Simulation summary

Al₂GaInN₄ (P1, #1); r²SCAN+rVV10 (remark: doubtful: it includes the strain energy of another functional's geometry); energy difference ΔE with respect to the I4̄ ordered configuration: 5.909 meV/atom
Ag₂GePbS₄ (Aem2, #39); PBE (remark: doubtful: it includes the strain energy of another functional's geometry); energy difference ΔE with respect to the I4̄ ordered configuration: 69.72 meV/atom
As₄Cd₂GeSn (Aem2, #39); PBEsol; energy difference ΔE with respect to the I4̄ ordered configuration: 32.34 meV/atom
Ag₂AlGaSe₄ (Aem2, #39); r2SCAN (remark: doubtful: it includes the strain energy of another functional's geometry); energy difference ΔE with respect to the I4̄ ordered configuration: 55.60 meV/atom
AlGaIn₂N₄ (Aem2, #39); PET-OMAD-S (machine-learned potential); energy difference ΔE with respect to the I4̄ ordered configuration: 7.948 meV/atom
Ag2GaAlS4 (Fmm2); HSEsol (remark: doubtful: it includes the strain energy of another functional's geometry); energy difference ΔE with respect to the I4̄ ordered configuration: 35.11 meV/atom
ZnGa2S4 (Ama2); PET-MAD-S 1.6 (machine-learned potential); energy difference ΔE with respect to the I4̄ ordered configuration: 19.87 meV/atom
Mg₂N₄SiSn (I4̄2m, #121); PET-OMat-S+D3(BJ) (machine-learned potential); energy difference ΔE with respect to the I4̄ ordered configuration: 20.32 meV/atom
In₂Se₄Zn (Fmm2, #42); SevenNet-0+D3(BJ) (machine-learned potential); energy difference ΔE with respect to the I4̄ ordered configuration: -2.049 meV/atom